Formula, Space group, Case, measured, Theory, Result
BiSbTe3, P2/m, -, -, r²SCAN+rVV10, D_calc 6.97 g/cc; E_compound − E_competing phases 0 meV/atom; E_coh 2.77 eV per atom
CsCl-type TiFe, -, -, "density = 6.5 g/cm³ (298 K, as-cast)", r²SCAN, D_calc 6.80 g/cc; E_compound − E_competing phases -47 meV/atom; E_coh 4.90 eV per atom; total DOS at the Fermi energy 0.18 per eV per atom
AgTe5, "Cmcm, orthorhombic", -, -, r²SCAN+rVV10, D_calc 7.03 g/cc; E_compound − E_competing phases 22 meV/atom; E_coh 2.61 eV per atom; total DOS at the Fermi energy 0.53 per eV per atom
Sc2FeSi2, C2/m, -, -, r²SCAN, D_calc 4.08 g/cc; E_compound − E_competing phases -6 meV/atom; total DOS at the Fermi energy 0.39 per eV per atom
Nd3Fe5O12, Ia-3d, -, -, r²SCAN+U, D_calc 5.94 g/cc; E_compound − E_competing phases 3 meV/atom
La24DyGa7O48, "Cm, monoclinic", -, -, r²SCAN, D_calc 6.19 g/cc; E_compound − E_competing phases 14 meV/atom
GeSb2Se4, R-3m, -, -, r²SCAN+rVV10, D_calc 5.85 g/cc; E_compound − E_competing phases 30 meV/atom; E_coh 3.17 eV per atom
HgIn4As4Se, "R3m, rhombohedral", -, -, r²SCAN+rVV10, D_calc 6.08 g/cc; E_compound − E_competing phases 10 meV/atom; E_coh 2.96 eV per atom
BaB2S3O13, "Pnma, orthorhombic", -, -, r²SCAN, D_calc 3.20 g/cc; E_compound − E_competing phases -27 meV/atom; E_coh 5.16 eV per atom
Hf3AlC2 MAX phase, -, -, density = 10.65 g/cm³ (theoretical density from lattice parameters), r²SCAN, D_calc 10.64 g/cc; E_coh 7.22 eV per atom; total DOS at the Fermi energy 0.22 per eV per atom
Ca2Pd5P2, P4/mmm, -, -, r²SCAN, D_calc 7.46 g/cc; E_compound − E_competing phases 37 meV/atom; E_coh 4.36 eV per atom; total DOS at the Fermi energy 0.25 per eV per atom
Ga2Se2S, Imm2, -, -, r²SCAN+rVV10, D_calc 4.62 g/cc; E_compound − E_competing phases 7 meV/atom; E_coh 3.64 eV per atom
Sr24MgIr7O48, P-1, -, -, r²SCAN, D_calc 6.22 g/cc; E_compound − E_competing phases 41 meV/atom; E_coh 5.17 eV per atom
Zr31MoN32, "Pm-3m, cubic", -, -, r²SCAN, D_calc 7.30 g/cc; E_compound − E_competing phases 26 meV/atom; E_coh 7.12 eV per atom; total DOS at the Fermi energy 0.31 per eV per atom
Hf36Al18BN18, "P-6m2, hexagonal", NM calculation, -, r²SCAN, D_calc 10.52 g/cc; E_coh 6.42 eV per atom; total DOS at the Fermi energy 0.319 per eV per atom
Ba3Pt, "Cmmm, orthorhombic", -, -, r²SCAN+rVV10, D_calc 5.03 g/cc; E_coh 3.68 eV per atom
Sc2Sn2O7, "Pmmn, orthorhombic", -, -, r²SCAN+rVV10, D_calc 5.82 g/cc; E_compound − E_competing phases 134 meV/atom; E_coh 5.92 eV per atom
Hf2Re3Mn, "P63/mmc, hexagonal", -, -, r²SCAN, D_calc 16.06 g/cc; E_compound − E_competing phases -44 meV/atom; E_coh 6.87 eV per atom; total DOS at the Fermi energy 0.61 per eV per atom
Cu16Hg7CdGe8S32, "Cm, monoclinic", -, -, r²SCANh, D_calc 5.41 g/cc; E_compound − E_competing phases 1 meV/atom
LiTiVO4, "P4322, tetragonal", -, -, r²SCAN+U, D_calc 3.85 g/cc; E_compound − E_competing phases -6 meV/atom
TiGe2O6, "P42/mnm, tetragonal", -, -, r²SCAN+rVV10, D_calc 5.54 g/cc; E_compound − E_competing phases 32 meV/atom; E_coh 5.71 eV per atom
Ag2BiCuO4, P1, -, -, r²SCAN, D_calc 8.02 g/cc; E_compound − E_competing phases 88 meV/atom; E_coh 3.49 eV per atom
Sc3Ni7Si4, "C2/m, monoclinic", -, -, r²SCAN, D_calc 5.93 g/cc; E_compound − E_competing phases 48 meV/atom; E_coh 5.27 eV per atom; total DOS at the Fermi energy 0.57 per eV per atom
Ce2MgSi2, "P4/mbm, tetragonal", -, -, r²SCAN, D_calc 4.98 g/cc; E_compound − E_competing phases -58 meV/atom; E_coh 4.47 eV per atom; total DOS at the Fermi energy 0.86 per eV per atom